ωB97M-V/SMD//B3LYP-D4 gives the first transition structure for hydrolytic scission of the Si-Ge bond of Si(OH)₃-GeH₃, a molecular model of SiGe, in water (3 further explicit waters, in pure water, associative path; at this point: Si-O forms) a Si-Ge Wiberg bond order (bond to the leaving group) of 0.88, an IAO net charge q(Si) of the central atom of 1.55 e, a partial charge on the leaving germanium from intrinsic atomic orbital analysis of 0.14 e and a Wiberg index for the partially formed Si-O bond of 0.22.

ωB97M-V/SMD//B3LYP-D4 predicts that the 1st TS of Si-Ge scission in SiGe wet etching (etchant HF, water solvent, cluster model SiH(OH)₂-GeH₃) (3 further explicit waters, etchant at 1 mol/L, associative path; at this point: Si-F forms and 2 H transfers) has a Si-Ge Wiberg bond order (bond to the leaving group) of 0.88, an IAO net charge q(Si) of the central atom of 1.31 e, a partial charge on the leaving germanium from intrinsic atomic orbital analysis of 0.09 e and a Wiberg index for the partially formed Si-F bond of 0.34.